Calculated properties

HSE06+BSE predicts that pyrochlore Lu2Ti2O7 ((001) plane strained biaxially by +1%) has a refractive index at 589 nm with excitons of 2.438.